Computed values

When a (100)-oriented Ni2InSb surface (Pmn21) (5.7 Å film) is calculated with DFT (LDA), the vacuum work function is 4.72 eV. When a (110)-oriented orthorhombic nickel germanide surface (Pnma) (8.7 Å film) is calculated with DFT (r2SCAN), the vacuum work function is 4.56 eV. Experimentally, K (Im-3m) has a work function of 2.2 eV (photoelectric). When a (111)-oriented body-centered cubic potassium surface (9.0 Å film) is calculated with DFT (PBE), the vacuum work function is 2.15 eV. We ran DFT (r2SCAN) on a (11-20)-oriented InGaN2 surface (R-3m) (6.3 Å film) and found that its vacuum work function is 4.76 eV. When a (100)-oriented MnSnGe surface (P4/nmm) (6.5 Å film) is calculated with WC (remark: not the ground state), the vacuum work function is 4.40 eV. Experiment gives Mo2C (phase not stated) a work function of 4.74 eV. When a (010)-oriented surface of dimolybdenum carbide (Mo2C) (Pbcn) (9.1 Å film) is calculated with DFT (PBE), the vacuum work function is 4.17 eV. We ran rev-vdW-DF2 on the (11-20) surface of TaWMo (P3m1) (11.3 Å film) and found that its vacuum work function is 4.95 eV. When a nanosheet of MoReS4 (Cm) (3 layers) is calculated with optB88-vdW, the vacuum work function is 4.71 eV.